Simulation summary

According to HSE06 ΔSCF on r2SCAN+rVV10 geometries, an N atom (in C8H26N4Zr; bonded to H, 2 C and Zr; donating an H bond to O; one of 2 alike) of reacted Zr(NMe2)4 (turned into C8H26N4Zr (with H2 from the slab, on O)) on 4H-SiC(0001):OH (all top Si atoms singly terminated) (adsorbed at a surface density of 1.02 × 10¹⁴ per cm²) (remark: not checked against measurements; an idealized termination; other products may be lower) has a core-level N 1s binding-energy shift (relative to N bonded to 2 C and Zr in gaseous Zr(NMe2)4) of 1.05 eV.
At the RPBE on r2SCAN geometries level, vacancy-mediated Co diffusion in AlCTi2 [#194] (on the Al sublattice, in a pair with one Al vacancy) (remark: the same calculation in r2SCAN missed its lab check; a lower path may be missing; diffusion in real samples may be far faster) shows an activation energy of diffusion with equilibrium vacancies (against bulk Al) of 3.37 eV.
At the ωB97X-D3(BJ) level, gaseous SiBr⁻ (triplet, anion of: bromosilylidyne radical) shows a zero-point energy of 0.019 eV and a harmonic wavenumber of 303 cm-1.
According to r²SCAN, Pca2₁ HfO2 ((111) film, biaxial strain ε = +3%, uniform switching, tetragonal pathway) (remark: not checked against measurements; the tetragonal structure is no minimum here, so the path may pass by others) has a switching barrier of 52.6 meV per formula unit and a spontaneous polarization (half the charge switched along c) of 41.3 μC/cm².
According to LAK on r2SCAN geometries, an O atom (bonded to 4 Zn; 3.00 Å from the defect) at an O vacancy holding one H (charge -1; as H on metal; the missing O was bonded to 1 Ga and 2 Zn; nearest metals Zn at 1.8 Å, Zn at 2.1 Å, Zn at 2.7 Å, Zn at 2.7 Å and Ga at 2.9 Å) in Ga-Zn-O in the amorphous phase (Ga:Zn at. ratio 1:5) (remark: such values missed their lab check; a learned potential made the glass; metals trap two of the electrons, and in HSE06 such forms are almost never as stable as charge +1) has a quadrupole coupling C_Q of ¹⁷O of 1.18 MHz.
According to PBE0-D3(BJ), the gas-phase reaction V(NMe2)4 + HF → VF(NMe2)3 + HNMe2 (remark: not checked against measurements) has a reaction enthalpy at 298 K of -74.4 kJ/mol and a reaction entropy at 298 K and 1 bar of 48 J/(mol K).
At the HSE06-D3(BJ)//r2SCAN+rVV10 with a CCSD(T) cluster correction level, the etch step (*O)2Si(CH3)2 + HF(g) + HF(g) → (*O)SiF(CH3)2 + *OH + HF(g) (HF breaking the Si-O back bond, with a second HF as the proton's relay) on amorphous SiO2 functionalized with Si-CH3 at 4.1 groups per nm² (Si site with initial bond lengths Si-O 1.64, 1.65 Å and Si-C 1.84, 1.85 Å, breaking the 1.65 Å bond, 1.45 nm² cell) (remark: not checked against measurements; may include the release of crowding strain; one patch of a glass that a learned potential made; one site of one small amorphous model) shows a reaction energy (from the separated reactants to the separated products) of -0.61 eV and a reaction energy (from the separated reactants to the adsorbed products, before desorption) of -0.74 eV.
At the LAK on r2SCAN geometries level, 4H-SiC (P63mc) with B on 1.56% of the Si sites (7.6×10²⁰ cm⁻³) (periodic array of neutral dopants, site beside 4 C (hexagonal), at the undoped r2SCAN lattice, site symmetry 3m, no spin-orbit coupling) (remark: not checked against measurements; another form is close in energy, and other methods may prefer it) shows a shift of the valence band edge on doping (aligned at the host's cores) of 0.103 eV, a spectral weight kept by the valence band edge of 94 %, a share of the valence band edge on B of 1.2 %, a shift of the conduction band edge on doping (aligned at the host's cores) of 0.063 eV, a spectral weight kept by the conduction band edge of 99 % and a share of the conduction band edge on B of 0.1 %.
At the r2SCAN-D4/SMD//B3LYP-D4 level, Si(SiH3)F2-H + F⁻ (aqueous Si-H cleavage, Si cluster model) (3 additional explicit H₂O, etchant at 1 mol L⁻¹, associative reaction path) (remark: this method missed its lab check) shows a Gibbs energy of the reactant complex relative to the separated reactants (25 °C) of 35.4 kJ/mol, a Gibbs energy of the first transition state relative to the separated reactants (Si-F forms and Si-O forms, 25 °C) of 72.5 kJ/mol, a Gibbs energy of the intermediate relative to the separated reactants (adduct, 25 °C) of 11.4 kJ/mol, a Gibbs energy of the second transition state relative to the separated reactants (Si-H breaks and 3 H transfers, 25 °C) of 48.6 kJ/mol and a Gibbs energy of the product complex relative to the separated reactants (25 °C) of -111.0 kJ/mol.
According to LAK on r2SCAN geometries, an O atom (bonded to 3 In at 2.00 to 2.10 Å) in amorphous InGaZnO4 of low density (5.53 g/cm³) (defect-free, quenched sample 3) (remark: such values missed their lab check; a learned potential made the glass) has a quadrupole coupling C_Q of ¹⁷O of 5.61 MHz.
At the rev-vdW-DF2 level, zirconium interstitial embedded in the layer of an unsupported 1T-ZrSe2 monolayer (remark: a shallow level, mostly set by the cell's size; depends on the cell's size; the same atoms are lower as another defect; such values missed their lab check) shows a transition level above valence band (+1/0) of 0.33 eV, a transition level below conduction band (+1/0) of 0.12 eV and a transition level relative to the vacuum level (+1/0) of -5.43 eV.
According to harmonic transition-state theory on rev-vdW-DF2, the bond scission of adsorbed CH2CHCHO that gives CH2CHCO* and H* on rhodium (111) (remark: this method missed its lab check on barriers) has a log10 of the forward rate constant in s⁻¹ (200 °C) of 11.3, a log10 of the forward rate constant in s⁻¹ (300 °C) of 11.7, a log10 of the forward rate constant in s⁻¹ (400 °C) of 11.9, a log10 of the backward rate constant in s⁻¹ (300 °C, per site at unit coverages) of 8.1 and a log10 of the reaction probability per collision from the gas (300 °C) of 0.0.
According to r²SCAN, the 12 non-hydroxyl O atoms (those within 4 Å of the defect) at interstitial H (charge +1; as a hydroxyl; nearest metals In at 2.5 Å, Ga at 2.5 Å, In at 2.6 Å, Ga at 3.0 Å and Ga at 3.0 Å) in a-In–Ga–Zn–O with cation ratio In:Ga:Zn = 1:2:1 (remark: not checked against measurements; a learned potential made the glass; includes a lasting rearrangement of the glass; without the cell's charged background, about 0.2 eV higher per unit of positive charge) has a mean initial-state O 1s binding-energy shift (relative to the same atoms without the defect) of 0.07 eV.
According to ωB97M-V/SMD//B3LYP-D4, the fourth intermediate in the aqueous cleavage of the Si-N bond of Si(NH2)2F-NHSiH3 (a cluster model of silicon nitride) by HF (2 further explicit waters, etchant at 1 mol/L, associative path; at this point: adduct) has a Si-N Wiberg bond order (bond to the leaving group) of 0.42, an intrinsic atomic orbital charge on the central Si of 1.84 e, an intrinsic atomic orbital charge on the leaving N of -0.92 e and a Si-O Wiberg bond order (new bond) of 0.61.
According to r2SCAN+rVV10, one Al atom on free-standing monolayer InSe with one Se vacancy in the upper face (where it lands from below) (remark: this method missed its lab check) has a height above the sheet's mid-plane of -4.29 Å.
At the r²SCAN level, an O atom (neighbours Zn at 1.90 Å (which has 4 O), Zn at 1.93 Å (4 O), Zn at 2.05 Å (4 O), In at 2.30 Å (5 O); 2.5 Å from the defect) at interstitial H (charge 0; as H on metal; nearest metals Zn at 1.8 Å, In at 2.0 Å, Zn at 2.8 Å, Zn at 2.9 Å and Zn at 3.0 Å) in In-Zn-O in the amorphous phase (In:Zn at. ratio 1:5) (remark: a learned potential made the glass; the structure isn't a minimum in HSE06; this form is never the stable one in HSE06) shows a net s spin on the atom (in its PAW sphere) of 0.003 electrons and a net p spin on the atom (in its PAW sphere) of 0.067 electrons.